- C<sub>49</sub>H<sub>26</sub> (space group P1): r²SCAN+rVV10 mean Bader charge on carbon atoms -0.02 e, mean Bader charge on hydrogen atoms 0.05 e
- Sc2In3 (space group P4/m): r²SCAN scandium 3d density of states at the Fermi energy per eV per scandium atom 1.12, indium 5s density of states at the Fermi energy per eV per indium atom 0.051, indium 5p density of states at the Fermi energy per eV per indium atom 0.25
- In<sub>3</sub>NiCa<sub>2</sub> (space group Pmm2): r²SCAN optical reflectivity R at 450 nm 49 %, optical reflectivity R at 550 nm 65 %, optical reflectivity R at 633 nm 62 %, optical reflectivity R at 650 nm 62 %
- WBaF<sub>5</sub> (space group C2/c): r²SCAN+U K<sub>0</sub> 53 GPa
- AlNdH<sub>6</sub> (space group R-3m): r²SCAN Al-site V<sub>zz</sub> -1.80 ×10²¹ V/m², asymmetry parameter η of the Al EFG tensor 0.00, modulus of the aluminum nuclear quadrupole coupling e²Qq/h 6.37 MHz, Al NQR frequency ν<sub>NQR</sub> (highest line) 1.91 MHz, H-site V<sub>zz</sub> 0.71 ×10²¹ V/m², asymmetry parameter η of the H EFG tensor 0.69
- ScZr3Pt2 (space group Pmc21): r²SCAN scandium 3d density of states at the Fermi energy per eV per scandium atom 0.47, zirconium 4d density of states at the Fermi energy per eV per zirconium atom 0.53, platinum 5d density of states at the Fermi energy per eV per platinum atom 0.12
- NaBi2RhO6 (space group R3): r²SCAN with spin–orbit coupling r2SCAN-calculated gap including spin-orbit effects 0.42 eV
- RuCoLa<sub>2</sub>Ge<sub>2</sub> (space group P-4m2): r²SCAN Ge-site V<sub>zz</sub> -1.45 ×10²¹ V/m², asymmetry parameter η of the Ge EFG tensor 0.94, modulus of the germanium nuclear quadrupole coupling e²Qq/h 6.86 MHz, Ge NQR frequency ν<sub>NQR</sub> (highest line) 1.06 MHz
- ULiCsP<sub>2</sub>S<sub>8</sub> (space group R-3c): r²SCAN+rVV10 mean Bader charge on cesium atoms 0.87 e, mean Bader charge on lithium atoms 0.91 e, mean Bader charge on uranium atoms 2.16 e, mean Bader charge on phosphorus atoms 1.66 e, mean Bader charge on sulfur atoms -0.91 e
- C<sub>6</sub>H<sub>8</sub>N<sub>2</sub>S<sub>4</sub> (space group P2<sub>1</sub>/c): r²SCAN+rVV10 N-site V<sub>zz</sub> -7.55 ×10²¹ V/m², asymmetry parameter η of the N EFG tensor 0.83, modulus of the nitrogen nuclear quadrupole coupling e²Qq/h 3.73 MHz, N NQR frequency ν<sub>NQR</sub> (highest line) 3.57 MHz
- Rb3CaPb2F9 (space group P-3m1): r²SCAN E<sub>form</sub> -3.00 eV per atom
- Ti<sub>2</sub>ZrHfP<sub>2</sub> (space group I4mm): r²SCAN (remark: metallic, and in good metals electrons carry most of the heat) K/μ 1.73, compressional wave velocity 6.29 km s⁻¹, shear-wave speed c<sub>s</sub> 3.59 km s⁻¹, average elastic wave velocity v<sub>m</sub> 3.99 km s⁻¹, Debye temperature T<sub>D</sub> 469 K, κ<sub>L</sub>,min 1.2 W/m-K
- Mo<sub>2</sub>VTa (space group P4/mmm): r²SCAN mean Bader charge on tantalum atoms 0.51 e, mean Bader charge on vanadium atoms 0.67 e, mean Bader charge on molybdenum atoms -0.59 e
- Fe<sub>3</sub>Nb<sub>2</sub>Ge (space group P6<sub>3</sub>/mmc): HSE calculated energy band gap 0.00 eV
- BiTe<sub>2</sub>Br<sub>4</sub> (space group P-1): r²SCAN+rVV10 elastic stiffness C44 5.8 GPa, elastic stiffness C55 6.3 GPa, elastic stiffness C66 6.7 GPa, elastic stiffness C14 0.7 GPa, elastic stiffness C15 2.8 GPa, elastic stiffness C16 0.8 GPa
- TiInCoTe<sub>3</sub> (space group P2<sub>1</sub>/m): r²SCAN+rVV10 electron density-of-states effective mass 3.8 mₑ, electron effective density of states (Nc) at 300 K 1.8e+20 cm^-3, energy offset of the next same-spin conduction band 0.00 eV, hole mass 0.64 mₑ, density-of-states mass m<sub>d</sub>* for holes 1.1 mₑ, N<sub>V</sub> (300 K) 2.9e+19 cm^-3
- Pt5AgZn6 (space group Cmmm): r²SCAN volume 14.3 Å^3/atom
- Hf<sub>3</sub>ZnN<sub>2</sub> (space group P6<sub>3</sub>/mmc): r²SCAN occupation n_3d per Zn atom 9.9, centroid of the occupied Zn 3d PDOS (E<sub>F</sub> = 0) -7.04 eV, occupation n_5d per Hf atom 2.7, centroid of the occupied Hf 5d PDOS (E<sub>F</sub> = 0) -3.34 eV, occupation n_2p per N atom 4.1, centroid of the occupied N 2p PDOS (E<sub>F</sub> = 0) -5.78 eV
- HfZr2Rh (space group Cmcm): r²SCAN bare Drude plasma energy 3.19 eV, lowest unscreened intraband plasma energy over electric-field directions 2.93 eV, position of the lowest plasmon resonance 13.97 eV, −ε<sub>1</sub>/ε<sub>2</sub> at 633 nm 0.18, solar absorptance at zero transmittance 38 %, T<sub>vis</sub> of a 10 nm film 20 %
- AlPdTb (space group Pnma): r²SCAN ε′(633 nm) -2.9, ε″(633 nm) 18
- Al<sub>3</sub>RuLa<sub>2</sub> (space group R-3m): r²SCAN average interband ε₂ between 800 and 2500 nm 44
- YbTm<sub>2</sub>S<sub>4</sub> (space group Pnma): r²SCAN mean Bader charge on thulium atoms 1.96 e, mean Bader charge on ytterbium atoms 1.61 e, mean Bader charge on sulfur atoms -1.38 e
- NiKAsF<sub>6</sub> (space group P3): r²SCAN+U local magnetic moment on Ni 1.72 Bohr magnetons
- SnZn<sub>3</sub>Cs<sub>2</sub>As<sub>4</sub> (space group C222), Mössbauer hyperfine parameters of 119Sn: r²SCAN+rVV10 Sn Mössbauer shift δ (w.r.t. CaSnO<sub>3</sub> or SnO<sub>2</sub>) 1.60 mm/s, QS(Sn) 0.19 mm/s, Sn-site V<sub>zz</sub> -2.30 ×10²¹ V/m², asymmetry parameter η of the Sn EFG tensor 0.00
- Mo<sub>4</sub>V<sub>3</sub>Ti (space group P4/mmm): r²SCAN D(E<sub>F</sub>) 1.05 per eV per atom
- IrAc<sub>2</sub>LiO<sub>6</sub> (space group R-3): r²SCAN shifted to the HSE06 gap calculated onset energy in excess of the band gap E<sub>g</sub> 0.07 eV, direct optical absorption onset E<sub>onset</sub> at 10 μm⁻¹ 1.36 eV, direct optical absorption coefficient α at λ = 589 nm 28 per μm, theoretical maximum power conversion efficiency of a 0.5 μm thick solar cell from direct absorption 24.1 %
- PbYb<sub>3</sub>O (space group Pm-3m): r²SCAN Im ε<sub>inter</sub> at ħω = 3 eV 11, Im ε<sub>inter</sub> at ħω = 5 eV 6.9
- Zn<sub>2</sub>Tl<sub>2</sub>Si<sub>8</sub>O<sub>19</sub> (space group C2): r²SCAN mean Bader atomic volume of thallium 28.1 Å^3, mean Bader atomic volume of zinc 10.7 Å^3, mean Bader atomic volume of silicon 2.7 Å^3, mean Bader atomic volume of oxygen 17.0 Å^3
- Sr<sub>5</sub>GeSb<sub>2</sub> (space group Pnma): r²SCAN with spin–orbit coupling VB spin splitting 0.00 meV, linear spin-splitting coefficient for holes 0.00 eV Å, spin splitting of the conduction band 0.00 meV, spin-splitting parameter α of the conduction band 0.00 eV Å
- Co<sub>5</sub>LaP<sub>2</sub> (space group Immm): r²SCAN lanthanum 5d density of states at the Fermi energy per eV per lanthanum atom 0.43, lanthanum 4f density of states at the Fermi energy per eV per lanthanum atom 0.080, cobalt 3d density of states at the Fermi energy per eV per cobalt atom 0.81, phosphorus 3p density of states at the Fermi energy per eV per phosphorus atom 0.21
- AlInPd<sub>2</sub>Ti<sub>2</sub> (space group P-6m2): r²SCAN D(E<sub>F</sub>) 0.65 per eV per atom
- PtPd<sub>2</sub>Ge (space group Fmmm): r²SCAN D(E<sub>F</sub>) 0.15 per eV per atom